DFT results

At the PBEsol on HSE06 geometries level, a defect pair of substitutional C on the O site and substitutional Ti on the Zr site (C$_\text{O}$–Ti$_\text{Zr}$) in m-ZrO$_{2}$ (charge -1, spin 1/2, on the O site with 4 Zr at a mean 2.21 Å, about C1 symmetry, nucleus: Zr with 6 O at 2.04 to 2.32 Å and 1 C at 2.26 Å, 2.26 Å from the atom with the most spin) (remark: hardly checked against measurements for such a metal; this charge is never the stable one; the isotropic part lacks core polarization) shows an axial ⁹¹Zr hyperfine coupling b (A∥ = a + 2b) of -5.30 MHz.